| Formula | Symmetry | System | experiment | Method | Remark | Result |
|---|---|---|---|---|---|---|
| In2Ga4P3As3 | P1 | Cd substituting for In (next to 2 As and 2 P), 1 in 4 | - | PBEsol | - | substitution energy E_sub 0.58 eV |
| SrY4Se5 | R-3m | - | - | rMS-RPBEl | doubtful: it includes the strain energy of another functional's geometry | formation energy per atom -1.80 eV atom⁻¹ |
| C11b Ti2Pd | - | (101) surface plane, 8.8 Å film | - | r2SCAN | - | mean nearest-neighbor separation 2.667 angstrom; geometric slab thickness excluding atomic radii 7.593 angstrom; shortest interatomic distance 2.651 angstrom |
| spinel Ni2GeO4 | - | - | ordered moment = 2.2 μB (cubic, for Ni, 4.2 K) | DD-RSH-CAM | - | calculated largest energy gap near the Fermi level 4.597 eV; calculated energy gap between occupied and unoccupied states 4.597 eV; largest local spin magnetic moment μ_spin 1.835 μB |